Computed values

BaNi2(AsO4)2 [R-3], (01-15) surface, ending in O over O
functional: r2SCAN+U
offset of occupied surface levels above the VB edge: 0.31 eV
empty surface state depth below EC: 0.67 eV
direction-averaged surface stress (tensile positive): 0.5 N/m

(1 0 1)-oriented Ti₂Pt₂GaSb surface [I4̄2d, tetragonal], a half layer of Pt termination above TiSb, Pt and TiGa
functional: r2SCAN meta-GGA
offset of occupied surface levels above the VB edge: 0.24 eV
empty surface state depth below EC: 0.49 eV
direction-averaged surface stress (tensile positive): 2.1 N/m

(101̄0)-oriented Cs₂TcF₆ surface [P3̄m1, trigonal], Cs termination above F
functional: r2SCAN meta-GGA
offset of occupied surface levels above the VB edge: 0.11 eV
direction-averaged surface stress (tensile positive): 0.3 N/m

Y2O2(SO4) [C2/c], (310) surface, ending in O over 4 O
functional: r2SCAN meta-GGA
offset of occupied surface levels above the VB edge: 0.37 eV
empty surface state depth below EC: 0.15 eV
direction-averaged surface stress (tensile positive): 2.0 N/m

cesium tellurate (Cs₂TeO₄) [Pnma, orthorhombic], (0 1 0) surface plane, O termination above Cs₂TeO₂
functional: r2SCAN meta-GGA
offset of occupied surface levels above the VB edge: 0.34 eV
direction-averaged surface stress (tensile positive): 0.0 N/m

(1 0 0)-oriented Sr₃Sn₂O₇ surface [I4/mmm, tetragonal], Sr₃Sn₂O₇ termination above Sr₃Sn₂O₇
functional: r2SCAN meta-GGA
offset of occupied surface levels above the VB edge: 0.34 eV
empty surface state depth below EC: 0.79 eV
direction-averaged surface stress (tensile positive): 1.5 N/m

(0 1 1)-oriented BaLaAlO₄ surface [P2₁2₁2₁, orthorhombic], a half layer of O termination above O
functional: r2SCAN meta-GGA
offset of occupied surface levels above the VB edge: 0.40 eV
empty surface state depth below EC: 1.52 eV
direction-averaged surface stress (tensile positive): 0.8 N/m

(0 1 0)-oriented BaCaSn₂O₆ surface [Pmn2₁, orthorhombic], 2 O termination above BaSn₂O
functional: r2SCAN meta-GGA
offset of occupied surface levels above the VB edge: 0.36 eV
empty surface state depth below EC: 0.18 eV
direction-averaged surface stress (tensile positive): 1.4 N/m